Computed values

Calculations on orthorhombic ordered Si0.5Ge0.5 (space group #40) (-1% uniaxial deformation along [010]) with Tersoff (force field) yield an E_strained − E_unstrained of 0.697 meV atom⁻¹ and a uniaxial stress (tension positive) of -1.048 GPa.

With MACE-MPA-0 (machine-learned potential), we obtain for monoclinic YScIn2N4 (space group #8) (+4.5% shear, axes [001] and [010]) an E_strained − E_unstrained of 7.814 meV atom⁻¹ and a shear stress of 4.221 GPa.

With rigid-ion Morse (force field), we obtain for monoclinic GeSi2O6 (space group #5) (+1.2% uniaxial deformation along [100]) an E_strained − E_unstrained of 0.357 meV atom⁻¹ and a uniaxial stress (tension positive) of 0.696 GPa.

With rigid-ion Morse (force field), we obtain for rutile GeO2 (space group #136) ((001) biaxial strain, ε = +1%) an E_strained − E_unstrained of 2.826 meV atom⁻¹ and a half-trace of the in-plane stress tensor (compression negative) of 4.701 GPa.